1. Ca<sub>3</sub>STe<sub>2</sub> (10-10) surface in P6<sub>3</sub>/mmc, hexagonal, 3.7 Å film: PBEsol+D3(BJ) E<sub>surf</sub> 1.05 J m⁻²
2. barium yttrium cobalt phosphide (BaYCo<sub>4</sub>P<sub>4</sub>) in P4/mmm, tetragonal, neutral Y vacancy, 40-atom cell: SOGGA11 (remark: doubtful: the cells may be in different spin or electronic states, so their differences needn't come from the stated change) DOS near E<sub>F</sub> (about ±0.4 eV) 0.747 states/eV per atom
3. α-NiMoO4 in C2/m, Ta substituting for Mo (site 1 of 2), 1 in 4: r²SCAN total magnetization of the cell 7 μB, highest spin moment of any atom 1.640 μB
4. Fe<sub>2</sub>Co<sub>3</sub>Pt intermetallic in P-3m1, trigonal: r²SCAN DOS near E<sub>F</sub> (about ±0.4 eV) 0.679 states/eV per atom, degree of spin polarisation around E<sub>F</sub> -61.09 %, highest spin moment of any atom 3.081 μB
5. LiBa2ReN4 in P21/m, W substituting for Re, 12.5% W: mTASK total magnetization of the cell 1 μB, highest spin moment of any atom 0.540 μB
6. GaAl4BP6 in P1, neutral Al-on-P antisite (site 4 of 6), 24-atom cell, from the pure elements: r²SCAN E<sub>form</sub> 4.55 eV
7. magnesium cobalt arsenide (MgCoAs) in Pnma, orthorhombic, Zn substituting for Mg, 1 in 8: r²SCAN DOS near E<sub>F</sub> (about ±0.4 eV) 0.478 states/eV per atom, degree of spin polarisation around E<sub>F</sub> 9.29 %, total magnetization of the cell 3.944 μB, highest spin moment of any atom 0.585 μB
8. NbSe<sub>2</sub>Cl<sub>2</sub> in P-1, triclinic: rev-vdW-DF2 m<sub>e</sub>* 1.22 m_0
9. Hf<sub>2</sub>Nb<sub>2</sub>In intermetallic in I4/mmm, tetragonal, Sn substituting for In, 1 in 5: r2SCAN+SOC DOS near E<sub>F</sub> (about ±0.4 eV) 0.835 states/eV per atom
10. niobium platinum boride (NbPtB) in Cmcm, orthorhombic, Ga substituting for B, 1 in 10: r²SCAN substitution energy 2.33 eV
11. Fe3PtPdNi3 in P4mm, Cu substituting for Pd, 1 in 4: HSE (remark: doubtful: it includes the strain energy of another functional's geometry) substitution energy 0.88 eV
12. Sb<sub>4</sub>Se<sub>3</sub>Te<sub>3</sub>, Pb substituting for Sb (site 2 of 4) in a sheet, 1 in 8: GGA-PBEsol (remark: doubtful) work function Φ 5.26 eV
13. Y<sub>5</sub>PtAu<sub>4</sub> intermetallic in P4/mmm, tetragonal, (110) surface, 10.0 Å film: r2SCAN+SOC DOS near E<sub>F</sub> (about ±0.2 eV) 0.746 states/eV per atom
14. iridium telluride (IrTe<sub>5</sub>), (010) thin film, about 8 Å thick, with Se for the outermost Te: HSE work function Φ 5.28 eV
15. lanthanum gold silicide (LaAuSi) in P6<sub>3</sub>/mmc, hexagonal: GGA-PBEsol DOS near E<sub>F</sub> (about ±0.4 eV) 0.589 states/eV per atom, Hill-averaged shear modulus G<sub>H</sub> 42.89 GPa, Hill-averaged Young's modulus 112.1 GPa, elastic modulus C<sub>11</sub> 183.6 GPa, elastic modulus C<sub>12</sub> 75.92 GPa, elastic modulus C<sub>13</sub> 72.28 GPa
16. chalcopyrite AgGaS2 in I-42d, Te substituting for Ga, 1 in 8: HSE (remark: doubtful: a hybrid seldom loses a moment, so this one has probably kept a false state from its start) calculated max. energy gap near E<sub>F</sub> 1.273 eV, calculated gap between the highest occupied and lowest unoccupied levels 0.000 eV, total magnetization of the cell 0.000 μB, highest spin moment of any atom 0.000 μB [experimental value: undoped AgGaS2 (I-42d): band gap 2.7 eV]
17. SnGe<sub>3</sub>S<sub>2</sub>Se<sub>2</sub> (11-20) surface in R3m, rhombohedral, 7.8 Å film: GGA-PBEsol average nearest-neighbor distance 2.505 Å, film thickness t from the outermost nuclear positions 6.137 Å, shortest interatomic distance 2.419 Å
18. Ru<sub>3</sub>NiAl<sub>4</sub> intermetallic in Pmmm, orthorhombic, Co substituting for Ni, 16.7% Co: r²SCAN DOS near E<sub>F</sub> (about ±0.4 eV) 0.539 states/eV per atom
19. CaCu<sub>4</sub>In intermetallic in F-43m, cubic, neutral Ca-on-In antisite defect, 24-atom cell, from the pure elements: r²SCAN E<sub>form</sub> 0.85 eV
20. calcium nickel zinc phosphide (Ca<sub>2</sub>Ni<sub>4</sub>ZnP<sub>3</sub>) in P-4m2, tetragonal, neutral P vacancy (5-fold site), 30-atom cell, from the pure elements: r²SCAN E<sub>form</sub> 3.33 eV
21. TiTa2VC3 in R3m, neutral V-on-Ta antisite (site 2 of 2), 28-atom cell: HSE DOS near E<sub>F</sub> (about ±0.4 eV) 0.422 states/eV per atom
22. Ca<sub>2</sub>AgZn<sub>3</sub>Sn<sub>4</sub> intermetallic in C222, orthorhombic, Ge substituting for Sn (site 2 of 3), 1 in 12: optB86b-vdW (remark: doubtful: it includes the strain energy of another functional's geometry) substitution energy 0.00 eV
23. Fe<sub>4</sub>Ir intermetallic, (110) thin film, about 9 Å thick ({310} on the underlying cubic axes): GGA-PBEsol work function Φ 4.08 eV
24. PbFCl-type calcium hydride chloride, O substituting for Cl, 1 in 16: GGA-PBEsol total magnetization of the cell 1 μB, highest spin moment of any atom 0.606 μB
25. TiW<sub>4</sub> intermetallic in I4/m, tetragonal, (110) surface, 10.0 Å film: LDA work function Φ 3.91 eV
26. Y2Pt2In3 in C2/m: r²SCAN V/N 22.1 Å^3/atom
27. actinium manganese nickel oxide (Ac<sub>2</sub>MnNiO<sub>6</sub>) in C2/m, monoclinic: DD-RSH-CAM calculated max. energy gap near E<sub>F</sub> 2.734 eV, calculated gap between the highest occupied and lowest unoccupied levels 2.734 eV, highest spin moment of any atom 3.083 μB
28. TaIr intermetallic in Pmma, orthorhombic: BLYP DOS near E<sub>F</sub> (about ±0.4 eV) 0.772 states/eV per atom
29. AgCuIn<sub>2</sub>TeS<sub>3</sub> in Cm, monoclinic: r²SCAN (remark: doubtful: the gap is so narrow that the bands may be inverted) hole effective mass (harmonic mean over directions) 0.171 m_0
30. U<sub>2</sub>SbN<sub>2</sub> in I4/mmm, tetragonal, neutral N vacancy, 25-atom cell: rVV10 DOS near E<sub>F</sub> (about ±0.4 eV) 1.482 states/eV per atom, degree of spin polarisation around E<sub>F</sub> 85.75 %, total magnetization of the cell 17.98 μB, highest spin moment of any atom 1.426 μB
31. Y3Zn2Al3 in Cmcm, neutral Y interstitial, 48-atom cell, from the pure elements: MACE-MPA-0 (machine-learned potential) E<sub>form</sub> 1.64 eV
32. Hf<sub>2</sub>SSe<sub>3</sub>, two-dimensional crystal: r²SCAN unit-cell parameter a 3.742 Å, lattice constant b 6.479 Å, thickness d from the bottommost to the topmost atom 3.147 Å